First-principles data

At the HSE06 hybrid DFT level, TiGeSiO6 in Ima2 shows an E$_f$ of -2.58 eV atom⁻¹. According to r2SCAN meta-GGA, PbMgOCl$_2$ in C2/m has an E$_f$ of -1.89 eV atom⁻¹. At the r2SCAN meta-GGA level, LiHg$_2$O$_2$ in C2/m shows an E$_f$ of -0.86 eV atom⁻¹. At the r2SCAN meta-GGA level, Sr$_3$H$_5$ in P6$_3$/mcm shows an E$_f$ of -0.55 eV atom⁻¹. At the r2SCAN meta-GGA level, Ba$_3$CoO$_4$ in R$\bar{3}$c shows an E$_f$ of -2.43 eV atom⁻¹. At the GGA-PBE level, Fe4HgBi12 in Im-3 shows an E$_f$ of 0.20 eV atom⁻¹. According to r2SCAN+rVV10, RbOsCl6 in C2/c has an E$_f$ of -1.17 eV atom⁻¹. According to r2SCAN meta-GGA, cadmium disulfate in Pa$\bar{3}$ (spin-unpolarized) has an E$_f$ of -1.33 eV atom⁻¹.